Computed values

compound & space group & case & theory & remark & electron effective mass [electron masses] \\
\hline
monoclinic Sb$_6$Se$_2$Te$_7$ & C2/m, #12 & - & r²SCAN+D3(BJ) & - & 0.13 \\
hexagonal gallium(II) sulfide (GaS) & P6$_3$mc, #186 & - & r²SCAN+D3(BJ) & - & 0.51 \\
tetragonal Al$_2$AsPO$_8$ & I$\bar{4}$, #82 & - & LDA & - & 0.75 \\
r-BN & R3m & - & TPSS & - & 0.50 \\
orthorhombic TiZrSrBaO$_6$ & Pmmm, #47 & - & PBE+rVV10L & - & 0.58 \\
hexagonal GaInSe$_2$ & P6$_3$mc, #186 & - & optB88-vdW & - & 0.07 \\
monoclinic In$_3$Se$_2$S & Cm, #8 & 2D slab, 2-layer stack & PBE+D3(BJ) & - & 0.17 \\
rhombohedral GeSb$_2$STe$_3$ & R3m, #160 & - & rev-vdW-DF2 & doubtful: the gap is so narrow that the bands may be inverted & 0.15 \\